Computed values

Crystal & Symmetry & Method & Result \\
\hline
Y6P3Te2S & C2/m & r2SCAN & crystallographic density D$_{x}$ 5.111 g/cm3; ⟨d$_{NN}$⟩ 2.834 Å; lattice parameter a 7.083 Å; unit-cell parameter b 12.25 Å; unit cell dimension c 7.238 Å; β (conventional cell) 109.0 degrees \\
CNNb$_{2}$W$_{2}$ & P3m1 & r2SCAN & crystallographic density D$_{x}$ 12.23 g/cm3; ⟨d$_{NN}$⟩ 2.141 Å; lattice parameter a 3.100 Å; unit cell dimension c 9.457 Å; mean bond length between the W site and its 3 nearest neighbours 2.128 Å \\
N$_{4}$TiVW$_{2}$ & Amm2 & r2SCAN & crystallographic density D$_{x}$ 11.31 g/cm3; ⟨d$_{NN}$⟩ 2.132 Å; lattice parameter a 2.836 Å; unit-cell parameter b 5.514 Å; unit cell dimension c 9.811 Å; mean bond length between the V site and its 6 nearest neighbours 2.136 Å \\
Li2AlH5 & P4/mmm & HSE06 & crystallographic density D$_{x}$ 0.954 g/cm3; ⟨d$_{NN}$⟩ 1.862 Å; lattice parameter a 4.974 Å; unit cell dimension c 3.229 Å; mean bond length between the Li site and its 10 nearest neighbours 2.408 Å \\
trigonal WReS$_3$Se & P3m1 & r2SCAN+D3(BJ) & crystallographic density D$_{x}$ 8.255 g/cm3; ⟨d$_{NN}$⟩ 2.416 Å; lattice parameter a 3.168 Å; unit cell dimension c 12.62 Å; mean bond length between the W site and its 6 nearest neighbours 2.406 Å \\
RbCu3SSe & P3m1 & r2SCAN & crystallographic density D$_{x}$ 4.111 g/cm3; ⟨d$_{NN}$⟩ 2.393 Å; lattice parameter a 5.242 Å; unit cell dimension c 6.571 Å; mean bond length between the Rb site and its 6 nearest neighbours 3.449 Å \\
B$_{2}$Ga$_{2}$In$_{3}$N$_{7}$ & R3m & r2SCAN & crystallographic density D$_{x}$ 6.178 g/cm3; ⟨d$_{NN}$⟩ 1.815 Å; lattice parameter a 3.188 Å; unit cell dimension c 55.30 Å; average distance from the N site to the atoms in its nearest-neighbour shell 1.938 Å \\
CaInLa$_{2}$N & P4/mmm & r2SCAN & crystallographic density D$_{x}$ 5.673 g/cm3; ⟨d$_{NN}$⟩ 2.733 Å; lattice parameter a 5.132 Å; unit cell dimension c 4.965 Å; mean bond length between the Ca site and its 2 nearest neighbours 2.483 Å \\
AlBGaP$_{2}$Sb & C2 & r2SCAN & crystallographic density D$_{x}$ 4.105 g/cm3; ⟨d$_{NN}$⟩ 2.258 Å; lattice parameter a 5.330 Å; unit-cell parameter b 16.57 Å; unit cell dimension c 5.336 Å; β (conventional cell) 90.50 degrees \\
NNbTa & P4/nmm & r2SCAN & crystallographic density D$_{x}$ 12.17 g/cm3; ⟨d$_{NN}$⟩ 2.235 Å; lattice parameter a 3.134 Å; unit cell dimension c 7.998 Å; average distance from the Nb site to the atoms in its nearest-neighbour shell 2.246 Å \\
Al$_{2}$BiIn$_{3}$P$_{4}$ & R3m & r2SCAN & crystallographic density D$_{x}$ 4.708 g/cm3; ⟨d$_{NN}$⟩ 2.514 Å; lattice parameter a 4.175 Å; unit cell dimension c 51.26 Å; mean bond length between the Bi site and its 4 nearest neighbours 2.665 Å \\
Br$_{6}$I$_{3}$LiNa$_{2}$ & C2/m & PBEsol & crystallographic density D$_{x}$ 3.665 g/cm3; ⟨d$_{NN}$⟩ 2.754 Å; lattice parameter a 7.632 Å; unit-cell parameter b 13.36 Å; unit cell dimension c 8.559 Å; β (conventional cell) 108.5 degrees \\